Simulation summary

GdV2O4 (space group I41/amd), La substituting for Gd, 1 in 4
functional: HSE06
remark: not the ground state
energy of substitution: 0.3 eV